With DFT-r2SCAN, we obtain for MoRu2 (space group #12) (+3% [100] uniaxial strain, lateral dimensions fixed) a density of states within about 0.2 eV of the Fermi level of 0.811 states/eV per atom, an energy relative to the unstrained cell of 19.04 meV/atom and a uniaxial stress, positive in tension of 13.73 GPa.